Simulation summary

nickel monosilicide [Pnma, no. 62], Nb substitutional on Ni, chemical potentials bounded by the elemental phases or spontaneous vacancy formation, competing compounds not considered
functional: PBEsol on r2SCAN geometries
remark: not checked against measurements
solution energy of Nb under Ni-rich conditions, relative to bulk Nb: 2.02 eV
solution energy of Nb under Si-rich conditions, relative to bulk Nb: 0.84 eV

interstitial Sn in amorphous ZrO2, +2 charge state, Fermi level at the middle of the gap, averaged over supercells using the most stable site in each
functional: PBEsol on r2SCAN geometries
remark: not checked against measurements; a learned potential made the glass
dissolution energy relative to bulk Sn: -0.11 eV
solution energy with a gas-phase Sn atom as reference: -3.68 eV

amorphous GeSe2, one HCl molecule, at one cell's lowest site, centred 3.3 Å from the nearest atom of the undisturbed glass, closest contact H to Se 2.26 Å
functional: rev-vdW-DF2 on r2SCAN+rVV10 geometries
remark: not checked against measurements; a learned potential made the glass
solution energy (relative to the free gas, negative if bound): -0.47 eV

molybdenum monocarbide [P-6m2, no. 187], Bi substitutional on C, chemical potentials bounded by the elemental phases or spontaneous vacancy formation, competing compounds not considered
functional: DFT-r2SCAN
remark: not checked against measurements
solution energy of Bi under Mo-rich conditions, relative to bulk Bi: 9.66 eV
solution energy of Bi under C-rich conditions, relative to bulk Bi: 10.09 eV

Ru2Al3 [I4/mmm, no. 139], C interstitial defect, most favorable C site, 2 Al + 4 Ru coordination, μ_C = μ(diamond)
functional: PBEsol on rescaled r2SCAN geometries
remark: not checked against measurements
heat of solution without zero-point correction: 1.61 eV

an extra La atom in amorphous Ir45Ta55, relaxed from the largest voids, mean over sites
functional: RPBE on r2SCAN geometries
remark: not checked against measurements; a learned potential made the glass
dissolution energy relative to bulk La: 1.87 eV

cobalt [Fm-3m, no. 225], Br interstitial defect, ferromagnetic, most stable site, Br next to 6 Co, host Co displaced off the lattice sites, Br taken from Br2 gas
functional: RPBE
remark: not checked against measurements; the small cell strains the interstitial, raising its energy
heat of solution without zero-point correction: 6.11 eV
ZPE-corrected solution energy: 6.14 eV

rhodium silicide [Pnma, no. 62], Mg substitutional on Rh, chemical potentials bounded by the elemental phases or spontaneous vacancy formation, competing compounds not considered
functional: RPBE on r2SCAN geometries
remark: not checked against measurements
solution energy of Mg under Rh-rich conditions, relative to bulk Mg: 1.94 eV
solution energy of Mg under Si-rich conditions, relative to bulk Mg: 0.36 eV

Ti2AlC [P63/mmc], interstitial Ge
functional: RPBE on r2SCAN geometries
remark: not checked against measurements
dissolution energy of Ge, referenced to bulk Ge: 0.36 eV

V2AlC [P63/mmc], Sb on C's site
functional: DFT-r2SCAN
remark: not checked against measurements
solution energy of Sb relative to bulk Sb and diamond: 8.76 eV

trimolybdenum silicide [Pm-3n, no. 223], Cl bound to the Si vacancy, Cl coordination: 12 Mo, incl. E_f(V_Si) vs. elemental Si, Cl source: HCl, H2 released
functional: DFT-r2SCAN
remark: not checked against measurements
heat of solution without zero-point correction: 6.11 eV
ZPE-corrected solution energy: 6.09 eV

ruthenium aluminide [Pm-3m, no. 221], Zr substitutional on Ru
functional: RPBE on r2SCAN geometries
remark: not checked against measurements
defect formation energy of dissolved Zr, chemical potentials fixed by bulk Zr and bulk Ru: 0.41 eV

ditantalum nitride [P-31m, no. 162], Sc substitutional on Ta
functional: DFT-r2SCAN
remark: not checked against measurements
defect formation energy of dissolved Sc, chemical potentials fixed by bulk Sc and bulk Ta: -0.90 eV

TaN [P-62m], interstitial Ru
functional: DFT-r2SCAN
remark: not checked against measurements; may not be converged with the cell's size
dissolution energy of Ru, referenced to bulk Ru: 7.82 eV

trinickel silicide [Pm-3m, no. 221], Nb substitutional on Si, chemical potentials bounded by the elemental phases or spontaneous vacancy formation, competing compounds not considered
functional: optB86b-vdW on r2SCAN geometries
remark: not checked against measurements
solution energy of Nb under Ni-rich conditions, relative to bulk Nb: -0.91 eV
solution energy of Nb under Si-rich conditions, relative to bulk Nb: 0.90 eV

Nb4N3 [I4/mmm], interstitial Cr
functional: DFT-r2SCAN
remark: not checked against measurements
dissolution energy of Cr, referenced to bulk Cr: 5.37 eV

interstitial Mo in amorphous La2Si2O7, +4 charge state, Fermi level at the middle of the gap, averaged over supercells using the most stable site in each
functional: PBEsol on r2SCAN geometries
remark: not checked against measurements; a learned potential made the glass
dissolution energy relative to bulk Mo: 0.65 eV
solution energy with a gas-phase Mo atom as reference: -6.46 eV

CoSi2 [Fm-3m], O trapped at a vacancy of Si, O next to 1 Si and 2 Co, including the vacancy's formation, O taken from H2O with release of H2, removed Si referred to the pure element
functional: DFT-r2SCAN
remark: not checked against measurements
heat of solution without zero-point correction: 3.37 eV
ZPE-corrected solution energy: 3.15 eV

interstitial Pd solute atom in hydrogen-containing amorphous silicon nitride (SiN:H, 20% H), -1 charge state, Fermi level at the middle of the gap, averaged over supercells using the most stable site in each
functional: DFT-r2SCAN
remark: not checked against measurements; the glass is a bond-switching model; the guest binds to a flaw of the glass in some cells
dissolution energy relative to bulk Pd: 1.89 eV
solution energy with a gas-phase Pd atom as reference: -2.20 eV

titanium disilicide [Fddd, no. 70], vanadium substitutional on Si
functional: RPBE on r2SCAN geometries
remark: not checked against measurements
defect formation energy of dissolved V, chemical potentials fixed by bulk V and bulk Si: 1.16 eV

interstitial Mo solute atom in hydrogen-containing amorphous silicon nitride (SiN:H, 20% H), +2 charge state, Fermi level at the middle of the gap, averaged over supercells using the most stable site in each
functional: DFT-r2SCAN
remark: not checked against measurements; the glass is a bond-switching model; the glass settled further in some cells
solution energy with a gas-phase Mo atom as reference: -1.36 eV

zirconium disilicide [Cmcm, no. 63], Al substitutional on Zr
functional: DFT-r2SCAN
remark: not checked against measurements
defect formation energy of dissolved Al, chemical potentials fixed by bulk Al and bulk Zr: 4.08 eV

interstitial Ta in amorphous Ti37Al27C36, initial guess: largest voids, structure relaxed, mean across sites
functional: RPBE on r2SCAN geometries
remark: not checked against measurements; a learned potential made the glass
dissolution energy relative to bulk Ta: 0.10 eV

CuAl2 [I4/mcm], K on Cu's site
functional: PBEsol on r2SCAN geometries
remark: not checked against measurements
defect formation energy of dissolved K, chemical potentials fixed by bulk K and bulk Cu: 5.37 eV